Computed values

Crystal; System; Functional; d_min(Cu–Cu) [Å]; Largest bond length d(Cu–Cu) [Å]; d(Cu–Cl_ads) [Å]; d(Cu–Zr_ads) [Å]
clean (100) surface of copper; "surface Cu atom (bonded to 8 Cu, and to Cl and Zr of the adsorbate; 0.1 Å above the adsorbate-free surface's top heavy atom; one of 4 alike) beside intact adsorbed ZrCl4, adsorbed at a surface density of 0.99 × 10¹⁴ per cm²"; r2SCAN+rVV10; 2.52; 2.58; 2.39; 3.21